Simulation summary

| compound | space group | theory | bulk modulus B_0 [GPa] |
|---|---|---|---|
| SrRh₃O₆ | No. 11 | PBEsol | 97 |